Computed values

When SiNBr (Pca2$_{1}$, No. 29) is calculated with r2SCAN+rVV10, the average volume per atom is 18.8 Å³/atom. We ran DFT (r2SCAN) on Ba$_{6}$In$_{4}$Pb (P4/mmm, No. 123) and found that its average volume per atom is 42.2 Å³/atom. We ran DFT (r2SCAN) on ordered Mg$_{0.5}$Zn$_{0.5}$Rh$_{2}$Bi (P4/mmm, No. 123) and found that its average volume per atom is 16.5 Å³/atom. When SrMgCd (P$\bar{6}$2m, No. 189) is calculated with DFT (r2SCAN), the average volume per atom is 30.4 Å³/atom. We ran DFT (r2SCAN) on gold(I) sulfate (Au$_{2}$SO$_{4}$) (C222, No. 21) and found that its average volume per atom is 14.9 Å³/atom. When TiReO₅(CN) (Cm) is calculated with r2SCAN+rVV10, the average volume per atom is 14.4 Å³/atom. When BiCdO2I (Cmcm) is calculated with hybrid DFT (HSE06), the average volume per atom is 21.4 Å³/atom. When BaBi$_{2}$O$_{4}$ (C2/m, No. 12) is calculated with DFT (r2SCAN), the average volume per atom is 21.5 Å³/atom. We ran r2SCAN+rVV10 on CaICl3 (Cm) and found that its average volume per atom is 30.8 Å³/atom. We ran DFT (r2SCAN) on TiNb$_{2}$MoN$_{4}$ (P$\bar{6}$m2, No. 187) and found that its average volume per atom is 10.4 Å³/atom. When K$_{2}$NiP (P$\bar{6}$m2, No. 187) is calculated with r2SCAN+rVV10, the average volume per atom is 27.7 Å³/atom. When Hf$_{2}$CBi (P6$_{3}$/mmc, No. 194) is calculated with DFT (r2SCAN), the average volume per atom is 18.1 Å³/atom. We ran hybrid DFT (HSE06) on ordered Mg$_{0.25}$Zn$_{0.75}$O (P3m1, No. 156) and found that its average volume per atom is 11.9 Å³/atom. We ran DFT (r2SCAN) on Co$_{2}$NiBe$_{3}$ (Cmcm, No. 63) and found that its average volume per atom is 8.5 Å³/atom. We ran DFT (r2SCAN) on LiSr$_{2}$AlSi$_{2}$ (Pmc2$_{1}$, No. 26) and found that its average volume per atom is 23.6 Å³/atom. When CaNbAsSe (P6$_{3}$mc, No. 186) is calculated with hybrid DFT (HSE06), the average volume per atom is 21.0 Å³/atom.